formula	space group	functional	frequency of the lowest Γ-point optical mode (negative values denote imaginary frequencies) [cm-1]
L12 LuAl3	#221	PET-OMAD-S (machine-learned potential)	151.9
AuAgCu2	#123	EAM (force field)	91.60
Ta2Cl	#12	PET-MAD-S 1.6 (machine-learned potential)	-82.49
As2Pd	#139	PBE+D3(BJ)	23.57